RPBE on r2SCAN+rVV10 geometries predicts that a shorted capacitor of wurtzite Al0.67Sc0.33N (0001) between Pt(111) electrodes (8 cation planes thick, ordered alloy with zigzag chains of the rarer cation, fcc Pt strained to fit the film, single domain, with 1/3 F added for each outermost cation at its top interface, polarized away from the top interface) (remark: not checked against measurements; an interface reacted; includes any change in the interface's reconstruction) has an energy change from the stoichiometric interface (relative to F2 at 0 K, uncorrected) of -2.00 eV per F added. r2SCAN ΔSCF on HSE06 geometries gives an O atom (bonded to 2 Si at 1.61 to 1.66 Å with an angle of 145°; 3.4 Å from the defect's centre; 0.5 Å into the amorphous SiO2 from the interface) at a Si dangling bond (backed by two Si and one Ge) (charge 0; spin moment 1 μB; 1.0 Å into the Si0.75Ge0.25 from the interface) in a stack of nitridated SiO2 on Si0.75Ge0.25(110) strained to Si (remark: atoms' shifts narrowly missed their lab check; one small model of the interface; the mean of any spin-split line) an O 1s core-level shift relative to the same atom in the defect-free structure of 0.00 eV. HSE06 gives Mn on Hf's site in HfSiO4 (I41/amd) (charge +1, spin 2, about Cs symmetry, nucleus: Hf with 8 O at 2.06 to 2.38 Å, 3.9 Å from the atom with the most spin) (remark: the ground state is unsure) an atomic spin population (Voronoi partitioning) of -0.009 electrons, a PAW-sphere p spin population of the atom of -0.001 electrons and a d contribution to the site's PAW-sphere spin magnetisation of -0.009 electrons. HSE06 predicts that the Ag_Zn–Al_Zn center in B4 ZnO (charge +1, spin 1/2, about C1 symmetry, nucleus: Ag with 4 O at 2.10 to 2.40 Å, part of the defect and with the most spin) has an atomic spin population (Voronoi partitioning) of 0.422 electrons, an integrated s spin density inside the atomic PAW sphere of -0.006 electrons, a PAW-sphere p spin population of the atom of 0.006 electrons and a d contribution to the site's PAW-sphere spin magnetisation of 0.404 electrons. RPBE//r2SCAN+rVV10 gives the etch step F2(g) → F (on the site's neighbour Si) + F (on the site's own Si), with the surface's Si-Si parted (the first reaction of F2 near the Si-Si dimer bond of (*Si)2(*SiH)SiH; doped with As; As in place of a subsurface Si, two bonds from the site) on Si(100)-(2×1), with one H on each dimer atom (1.18 nm² cell) (remark: not checked against measurements; a state is metallic, and so sensitive to the k-mesh; for very heavy doping, and the dopant's effect is uncertain by about 0.1 eV) a reaction energy from separated reactants to product of -5.96 eV. optB88-vdW on rev-vdW-DF2 geometries predicts that an ordered monolayer of the carboxylic acid C9H18O2 (R-COOH → RCOO* + ½ H2, R = octyl) on bare (100) surface of ZrN (3.18 molecules/nm², 1 per cell) (remark: not checked against measurements; noisy by about 0.05 eV) has a substrate workfunction (WF) before SAM deposition of 2.70 eV. transition-state theory on RPBE with PBEsol's prefactor gives a single Sn atom adsorbed at the B step edge (triangular microfacet) of Ti(0001) (remark: the same calculation in r2SCAN+rVV10 missed its lab check on barriers; the adatom is metastable, as it's lower once it enters or rearranges the surface; the prefactor is assumed, and may be tenfold off; only a scale, as the barrier is under 3 kT) an exchange rate per path for step descent at 250 °C of 1e+11 s⁻¹ and an exchange rate per path for step descent at 400 °C of 2e+11 s⁻¹. r2SCAN with half a core hole gives the O atom (of those within 4 Å) whose 1s level changes most at an O vacancy (charge +2) in amorphous In-Ga mixed oxide with a molar In-to-Ga ratio of 1:5 (remark: such values missed their lab check; a learned potential made the glass; some sites aren't minima in HSE06; most sites include a lasting rearrangement of the glass) a 4-site average of the K-edge NEXAFS centroid shift for O bonded to 2 In and 2 Ga, with respect to the same atom in the defect-free cell of -0.23 eV and a 6-site average of the K-edge NEXAFS centroid shift for O bonded to 1 In and 2 Ga, with respect to the same atom in the defect-free cell of -0.13 eV. LAK on r2SCAN geometries gives an O atom (bonded to 2 In and 1 Ga; 3.62 Å from the defect) at interstitial H (charge +1; as a hydroxyl; nearest metals Ga at 2.3 Å, Zn at 2.4 Å, Zn at 2.4 Å, Ga at 2.7 Å and Zn at 2.7 Å) in non-crystalline In–Ga–Zn oxide with [In]:[Ga]:[Zn] = 1:3:2 (remark: such values missed their lab check; a learned potential made the glass) a ¹⁷O quadrupolar coupling constant C_Q of 3.51 MHz. r2SCAN+rVV10 gives the band of the bend of OH bonded to Ga (one mode per cell) at the reacting site after the step O-H* + Si(OEt)4 → O-Si(OEt)3* + EtOH on a-InGaZnO4 surface at a coverage of 6.9 OH/nm² (slab model with a cell area of 1.2 nm²) (remark: not checked against measurements; one small patch, and a learned potential made the glass; the product may have lower forms) an IR intensity per cell with the field normal to the surface of 0.3 km/mol. HISS gives interstitial C near the interface of Al2O3 on 4H-SiC(0001) (1.7 Å into the amorphous Al2O3 from interface 2, the C face, (000-1), of 4H-SiC against Al2O3, bonded to 1 Al + 2 O at charge 0, bonded to 2 Al + 1 O at charge -4) (remark: one site in one model; shallow levels aren't counted; includes a wider rearrangement of the stack; its rebonding leaves an atom further out short of a bond; involves a charge that breaks a bond of the interface's own; the defect moves or rebonds away from this site) an equilibrium charge state for EF = E_VBM of 4H-SiC of 0.00 e and a defect charge state with the Fermi level at the conduction band edge of 4H-SiC of -4 e. rev-vdW-DF2 predicts that the reaction Ti(CH3CH(CH3)O)4* → TiO(CH3CH(CH3)O)3* + CH3CHCH3* on N/Ti-terminated TiN(100) has a breaking C-O bond distance at the TS of 2.09 Å, an imaginary frequency of the transition state (magnitude, rigid slab) of 420 cm⁻¹, a Bader charge on the adsorbate in the transition state (net) of -1.08 e and an E_ZPE(TS) − E_ZPE(IS) of -0.14 eV. r2SCAN predicts that an In atom (with a share of the trapped electrons; neighbours O at 2.14, 2.15, 2.19 and 2.43 Å; nearest metal Zn at 2.61 Å; 1.64 Å from the defect) at an O vacancy (charge 0; the missing O was bonded to 1 In and 3 Zn; nearest metals Zn at 1.6 Å, In at 1.6 Å, Zn at 2.2 Å, Zn at 2.8 Å and In at 3.3 Å) in amorphous In-Zn mixed oxide with a molar In-to-Zn ratio of 1:2 (remark: a learned potential made the glass; it may ionize in a larger cell) has a defect-induced increase in the s-electron population of the atom's sphere of 0.11. r2SCAN+rVV10 gives one B atom on suspended 1H-WS2 monolayer with a closest-spaced top–bottom pair of S vacancies (remark: r2SCAN+rVV10 missed the one such barrier measured; bonds of the sheet break open) an energy at the permeation saddle point (free-atom limit taken as zero) of -4.68 eV and an energy at the transition state for passing through, with respect to adsorption on the pristine sheet of -2.62 eV. PBEsol ΔSCF on HSE06 geometries predicts that an O atom (bonded to 2 Ge at 1.75 to 1.78 Å with an angle of 135°; 3.6 Å from the defect's centre; 0.8 Å into the amorphous GeO2 from the interface) at a Ge dangling bond (backed by three Ge) (charge -1; 1.3 Å into the Ge from the interface) in a stack of Ge(001) with an overlayer of GeO2 (remark: atoms' shifts narrowly missed their lab check; one small model of the interface) has an O 1s core-level shift relative to the same atom in the defect-free structure of -0.54 eV, an initial-state component of the O 1s CLS vs. the same atom in the defect-free cell of -0.48 eV and a core-hole screening contribution to the O 1s shift with respect to the same atom in the absence of the defect of -0.06 eV. transition-state theory with Eckart tunneling on PBE0-D3(BJ)//ωB97X-D3(BJ) predicts that the gas-phase reaction Ru(dmpd)2 + Si(OH)(NH2)3 → Ru(OSi(NH2)3)(dmpd) + Hdmpd (second reactant: a molecular model of a silanol on nitride; surface modeled: silicon nitride; Hdmpd: 2,4-dimethyl-1,3-pentadiene, dmpd: 2,4-dimethylpentadienyl) (remark: not checked against measurements) has a log10 of the high-pressure-limit rate constant (cm³ molecule⁻¹ s⁻¹) at 100 °C of -23.9, a log10 of the high-pressure-limit rate constant (cm³ molecule⁻¹ s⁻¹) at 200 °C of -22.3, a log10 of the high-pressure-limit rate constant (cm³ molecule⁻¹ s⁻¹) at 300 °C of -21.2 and a log10 of the high-pressure-limit rate constant (cm³ molecule⁻¹ s⁻¹) at 400 °C of -20.5. HSE06 ΔSCF gives an O atom (bonded to 3 Al at 1.75 to 1.82 Å; 3.4 Å from the defect's centre; 2.1 Å into the amorphous Al2O3 from the interface) at interstitial H (charge +1; 0.3 Å into the amorphous Al2O3 from the interface) in a stack of Al2O3 on the As-terminated In0.5Ga0.5As(001) surface (remark: atoms' shifts narrowly missed their lab check; one small model of the interface; the alloy is an ordered stand-in; includes a wider rearrangement of the stack) an O 1s core-level shift relative to the same atom in the defect-free structure of 0.78 eV. PBEsol on HSE06 geometries gives Ru on Ti's site in tetragonal SrTiO3 (I4/mcm) (charge +1, spin 3/2, about C1 symmetry, nucleus: Ru with 6 O at 1.90 to 1.96 Å, part of the defect and with the most spin) (remark: some of the distortion may be the host's own) an atomic spin population (Voronoi partitioning) of 1.727 electrons. LC-ωPBE-D3(BJ)/SMD//B3LYP-D4 gives Si–C bond cleavage in the low-k organosilicate cluster model Si(OSiH3)(OH)2–CH3 by F⁻ with NH4⁺ in aqueous solution (reactants plus 3 explicit H2O, preformed etchant complex conc. 1 M, associative mechanism) (remark: this method missed its lab check; the change with temperature is unreliable) a log₁₀(k_TST/s⁻¹) per bond (80 °C, [preassociated etchant] = 1 M) of -14.9. rev-vdW-DF2 predicts that CH4 on CH3-covered, Al-terminated Al3Ta(110) (CH3 coverage 8.6 nm⁻²) (periodic surface cell of 1.4 square nanometres) (remark: this method missed its lab check on clean surfaces; the layer has a lower arrangement that the search missed) has an adsorbate binding energy (negative = attractive) of -0.14 eV and an adsorption energy difference from the bare surface (positive if weaker) of 0.00 eV. HISS + one-dimensional multiphonon theory with HSE06 coupling predicts that Mg on Si's site next to a vacancy of O in alpha-quartz SiO2 (P3221) (net spin 1 μB at charge +1 and 0 μB at charge 0) (remark: the carrier changes its orbital on the way; from an extrapolated curve; such values missed their lab check badly, and real capture can be far faster) has a hole capture cross-section σp at 300 K via direct multiphonon emission, defect charge q = 0 before capture of 3.4e-17 cm². LAK on r2SCAN geometries predicts that an In atom (neighbours O at 2.12, 2.13, 2.15, 2.15, 2.31 and 2.33 Å; nearest metal Ga at 3.11 Å; 4.89 Å from the defect) at an O vacancy (charge +1; the missing O was bonded to 1 In and 2 Ga; nearest metals Ga at 1.6 Å, In at 1.8 Å, Ga at 2.6 Å, Ga at 3.3 Å and In at 3.4 Å) in amorphous In-Ga oxide (In:Ga = 1:2) (remark: not checked against measurements; a learned potential made the glass; the isotropic part lacks core polarization; this form is never the stable one in HSE06) has a ¹¹⁵In isotropic hyperfine coupling constant of 34.4 MHz, a principal value of A(¹¹⁵In) with the smallest magnitude of 32.3 MHz, an intermediate-magnitude principal value of the ¹¹⁵In hyperfine tensor of 32.7 MHz and a ¹¹⁵In hyperfine coupling tensor principal component (largest in magnitude) of 38.0 MHz. RPBE on rescaled r2SCAN geometries gives a freestanding 4.02 nm (0001) film of Re (P6_3/mmc, #194) (18-layer slab) (remark: a lower magnetic state may have been missed) a DOS at EF of 0.719 states/(eV atom). r2SCAN with semicore states predicts that an O atom (bonded to 2 Ga and 1 Zn at 1.83 to 1.94 Å) in non-crystalline In–Ga–Zn oxide with [In]:[Ga]:[Zn] = 1:2:1 (melt-quench model no. 8, without defects) (remark: such values missed their lab check; a learned potential made the glass) has a ¹⁷O quadrupolar coupling constant C_Q of 5.28 MHz. r2SCAN+rVV10 gives the perovskite modification of RbNbO3 (stress-free, space group Amm2) (remark: not checked against measurements; the perovskite cell is probably only metastable; one mode may be slightly unstable) a proportion of the valence band edge derived from oxygen states of 0.99, a fractional contribution of niobium to the conduction band edge of 0.84 and a fractional contribution of oxygen to the conduction band edge of 0.14. PBEsol gives Ag diffusion along the Σ5 (210)[001] symmetric tilt grain boundary in fcc Rh (remark: the same calculation in r2SCAN missed its lab check) a [001] diffusion activation energy, migration plus any defect formation of 2.71 eV, a [1-20] diffusion activation energy, migration plus any defect formation of 2.91 eV, an activation energy in the easiest direction minus the bulk value of -1.11 eV and a minimum Qgb plus segregation energy, relative to lattice diffusion of -1.90 eV. rev-vdW-DF2 predicts that MoO2Br2* → MoOBr2* + O* on Cl-precovered, Si-terminated Mo3Si(110) (7.4 Cl/nm²) (periodic surface cell of 1.35 square nanometres) (remark: the saddle has no imaginary mode on a rigid slab; the layer rearranges into a higher form than its reference, and a lower one may exist) has a breaking Mo-O bond distance at the TS of 2.38 Å, a Bader charge on the adsorbate in the transition state (net) of -2.43 e and an E_ZPE(TS) − E_ZPE(IS) of -0.01 eV. DD-r2SCAN gives the point defect Au_Zr in monoclinic ZrO2 (P2_1/c, #14) (spin magnetic moments of 1 and 0 μB in charge states 0 and -1, respectively) (remark: one charge is never the lowest (negative U); the host also self-traps holes; such barriers missed their lab check, and real ones can be far lower) a Marcus-theory energy barrier to hole capture, initial charge -1 of 0.00 eV. HSE06 predicts that Y on Zr's site next to interstitial H in ZrSiO4 (I41/amd) (charge -1, spin 1/2, about C1 symmetry, nucleus: Y with 8 O at 2.22 to 2.50 Å, part of the defect, 3.74 Å from the atom with the most spin) (remark: this charge is never the stable one) has an atomic spin population (Voronoi partitioning) of 0.000 electrons. transition-state theory with Eckart tunneling on PBE0-D3(BJ)//ωB97X-D3(BJ) gives the gas-phase conversion of SiBr3Cl to SiBr2Cl2 via protonolysis by HCl with release of HBr (remark: the same calculation in ωB97M-V missed its lab check on rates) a log10 of the high-pressure-limit rate constant (cm³ molecule⁻¹ s⁻¹) at 100 °C of -34.2, a log10 of the high-pressure-limit rate constant (cm³ molecule⁻¹ s⁻¹) at 200 °C of -29.7, a log10 of the high-pressure-limit rate constant (cm³ molecule⁻¹ s⁻¹) at 300 °C of -26.8 and a log10 of the high-pressure-limit rate constant (cm³ molecule⁻¹ s⁻¹) at 400 °C of -24.7. rev-vdW-DF2//r2SCAN+rVV10 predicts that the reaction Zr* + 4 F* + 2 CH3CN(g) → Zr vacancy + ZrF4(CH3CN)2(g) at a top Zr atom (originally bonded to 6 F) on (100) face of β-ZrF4 (in-plane supercell area: 1.54 nm2) (remark: not checked against measurements) has an overall reaction energy, normalised to the number of atoms removed of 1.45 eV. harmonic transition-state theory on r2SCAN+rVV10//rev-vdW-DF2 predicts that the reaction Pt(cyclo[C(CH2)CHCHCHCH])(CH3)3* → Pt(CH3)3* + cyclo[C(CH2)CHCHCHCH]* on Pt(111) (remark: the same calculation in rev-vdW-DF2 missed its lab check on barriers; an adsorbate's ring lies on the surface, and has nearly left its metal) has a log10(kf/s⁻¹) at 200 °C of 12.3, a log10(kf/s⁻¹) at 300 °C of 12.4 and a log10(kf/s⁻¹) at 400 °C of 12.5.